Computed values

r2SCAN+rVV10 run on a-InGaZnO4, reaction Ga-O + H2O → Ga-OH + H-O of one molecule with one Ga-O bond, at one 2.13 Å bond picked for a low transition state, with the attacked Ga bonded to 5 O, and the leaving O to 2 Zn, 1 In and 1 Ga at angles of 93°, 121° and 129° to the bond, in the product (remark: a learned potential made the glass; other bonds change too; the molecule falls apart with no barrier) finished: d(Ga–O) between the attacked and leaving atoms = 3.08 Å, separation between the Ga under attack and the incoming molecule's O = 1.91 Å, distance between the O of the molecule and the transferred H = 1.45 Å, O(leaving)–H(transferred) distance = 1.03 Å